A (100)-oriented film of BaSr$_{8}$Ca$_{4}$ (about 7 Å thick (on the ordered crystal's own axes)) was studied in EV93, where its density of states within about 0.2 eV of the Fermi level equals 1.343 states/eV per atom.